First-principles data

compound & case & functional & remark & result \\
\hline
superlattice of alternating (001) layers of perovskite BaTiO3 and CaTiO3 & 1 and 1 cation planes in turn, stress-free, space group Pmm2, pseudocubic axes a ≤ b & PBEsol on r2SCAN+rVV10 geometries & not checked against measurements & mean Born dynamical charge of barium in the a direction 2.75 e; mean Ba BEC along b 2.89 e; mean Z*cc(Ba) 2.68 e; mean Born dynamical charge of calcium in the a direction 2.53 e; mean Ca BEC along b 2.58 e; mean Z*cc(Ca) 2.56 e \\
8-formula-unit perovskite BaZrO3 cell containing 1 Mg and 2 Ta in place of Zr atoms & lowest-energy configuration found, zero stress, space group P4/mmm, pseudocubic axes with a ≤ b ≤ c & PBEsol on r2SCAN+rVV10 geometries & not checked against measurements; its symmetry isn't settled & mean Born dynamical charge of barium in the a direction 2.76 e; mean Ba BEC along b 2.78 e; mean Z*cc(Ba) 2.78 e; mean Born dynamical charge of magnesium in the a direction 2.50 e; mean Mg BEC along b 2.64 e; mean Z*cc(Mg) 2.64 e \\
RP-phase Ba3Hf2O7 & (001) film at -2% biaxial strain, space group Ccce, the ideal Ruddlesden-Popper cell's axes a ≤ b & PBEsol on r2SCAN+rVV10 geometries & not checked against measurements; its symmetry isn't settled & mean Born dynamical charge of barium in the a direction 2.67 e; mean Ba BEC along b 2.67 e; mean Z*cc(Ba) 2.87 e; mean Born dynamical charge of hafnium in the a direction 5.89 e; mean Hf BEC along b 5.89 e; mean Z*cc(Hf) 5.20 e \\